DD-RSH-CAM predicts that an interstitial Mg atom (Mg_i) in monoclinic BiSbTe3 in #10 (alloy with ordered site occupancies) has a nearest-neighbor Mg-Te distance (charge state +2) of 2.92 Å.